Calculated properties

Calculations on Ta$_{2}$NbRh$_{2}$Co$_{7}$ (P4mm) with r2SCAN yield a unit-cell parameter a of 3.682 Å and a c-axis lattice parameter of 10.92 Å.
Calculations on iridium at the cobalt position (site 2 of 8) in Co$_{4}$Pd$_{3}$ (P3m1) (with 12.5% iridium) with r2SCAN yield a unit-cell parameter a of 2.670 Å, a c-axis lattice parameter of 29.70 Å, an avg. dopant–NN distance (12 neighbors) of 2.685 Å and a volumetric strain based on volume per atom of 2.248 %.
With PBEsol, we obtain for NbWGe4 (C2/m) a unit-cell parameter a of 8.958 Å, a lattice constant b of 3.333 Å, a c-axis lattice parameter of 6.664 Å, a density ρ of 10.20 g/cc, an average nearest-neighbor distance ⟨d$_{NN}$⟩ of 2.710 Å and a cell angle beta (conventional cell) of 111.8 °.
Calculations on NbCr (Pm-3m) with r2SCAN yield a unit-cell parameter a of 3.086 Å, a density ρ of 8.189 g/cc, an average nearest-neighbor distance ⟨d$_{NN}$⟩ of 2.672 Å and a minimum interatomic distance of 2.672 Å.
With r2SCAN, we obtain for rhenium at the tantalum position in trirutile zinc tantalate (site fraction 1/8) a unit-cell parameter a of 4.724 Å, a c-axis lattice parameter of 9.200 Å, an avg. dopant–NN distance (6 neighbors) of 1.967 Å and a volumetric strain based on volume per atom of -0.528 %.
With HSE06, we obtain for SrMg$_{2}$Ti$_{2}$O$_{7}$ (Cm) a unit-cell parameter a of 5.782 Å, a lattice constant b of 16.22 Å, a c-axis lattice parameter of 5.782 Å, a density ρ of 4.214 g/cc, an average nearest-neighbor distance ⟨d$_{NN}$⟩ of 1.952 Å and a cell angle beta (conventional cell) of 90.32 °.
Calculations on I substituting for Te (next to 3 Ge and 3 Te) in GeSb2Te4 (R-3m) (under +1.5% of biaxial strain in the (0001) plane (on the ordered crystal's own axes), 25% I) with PBEsol yield a unit-cell parameter a of 4.309 Å, a c-axis lattice parameter of 39.51 Å, an avg. dopant–NN distance (6 neighbors) of 3.344 Å and a volumetric strain based on volume per atom of 3.700 %.
Calculations on Na substituting for Hf in cubic Hf3N4 (I-43d) (1 in 12) with r2SCAN yield a unit-cell parameter a of 6.729 Å, an avg. dopant–NN distance (8 neighbors) of 2.599 Å and a volumetric strain based on volume per atom of 1.016 %.
Calculations on molybdenum at the tantalum position in Ta$_{2}$Pt$_{9}$In (P4/mmm) (site fraction 1/4) with r2SCAN yield a unit-cell parameter a of 3.983 Å, a c-axis lattice parameter of 11.97 Å, an avg. dopant–NN distance (12 neighbors) of 2.804 Å and a volumetric strain based on volume per atom of -0.172 %.
With r2SCAN, we obtain for AcCoOsO$_{6}$ (P312) a unit-cell parameter a of 5.084 Å and a c-axis lattice parameter of 5.322 Å.
Calculations on selenium at the oxygen position in Rb$_{2}$HgO$_{2}$ (I4/mmm) (site fraction 1/18) with r2SCAN yield a unit-cell parameter a of 4.193 Å, a c-axis lattice parameter of 14.39 Å, a ⟨d$_{NN}$⟩ at the dopant site of 2.368 Å and a volumetric strain based on volume per atom of 3.862 %.
With r2SCAN, we obtain for gallium at the zinc position (site 1 of 3) in RhPd$_{4}$Zn$_{5}$ (P4/mmm) (site fraction 1/20) a unit-cell parameter a of 3.057 Å, a c-axis lattice parameter of 14.77 Å, an avg. dopant–NN distance (8 neighbors) of 2.605 Å and a volumetric strain based on volume per atom of 0.224 %.
Calculations on Mg3Ru3Ga2B (P31m) with r2SCAN yield a unit-cell parameter a of 6.801 Å and a c-axis lattice parameter of 3.114 Å.
Calculations on mercury at the silver position in AgBiF$_{5}$ (C2/c) (site fraction 1/4) with PBEsol yield a unit-cell parameter a of 9.305 Å, a lattice constant b of 7.618 Å, a c-axis lattice parameter of 7.606 Å, an avg. dopant–NN distance (4 neighbors) of 2.216 Å and a volumetric strain based on volume per atom of 1.467 %.
With HSE06, we obtain for antimony at the lead position in Pb$_{2}$Ti$_{3}$O$_{8}$ (P-1) (site fraction 1/4) a unit-cell parameter a of 5.135 Å, a lattice constant b of 5.954 Å, a c-axis lattice parameter of 7.165 Å, an avg. dopant–NN distance (3 neighbors) of 1.978 Å and a volumetric strain based on volume per atom of 1.591 %.
Calculations on Hg$_{2}$Zn$_{4}$SSe$_{5}$ (Cm) with HSE06 yield a unit-cell parameter a of 13.62 Å, a lattice constant b of 4.100 Å, a c-axis lattice parameter of 11.68 Å, a density ρ of 6.145 g/cc, an average nearest-neighbor distance ⟨d$_{NN}$⟩ of 2.463 Å and a cell angle beta (conventional cell) of 115.4 °.